Formula; Space group; Case; Method; Remark; ¹⁷⁷Hf isotropic hyperfine parameter a_iso [MHz]; ¹⁷⁷Hf dipolar HFC A_dip (A∥ = A_iso + 2A_dip) [MHz]
monoclinic HfO2; P2_1/c, no. 14; Zr_Hf-C_O associate, charge -1, spin 1/2, on the O site with 4 Hf at a mean 2.20 Å, about C1 symmetry, nucleus: Hf with 6 O at 2.04 to 2.27 Å and 1 C at 2.27 Å, 2.27 Å from the atom with the most spin; PBEsol on HSE06 geometries; "this charge is never the stable one; the isotropic part lacks core polarization"; 96.9; 15.9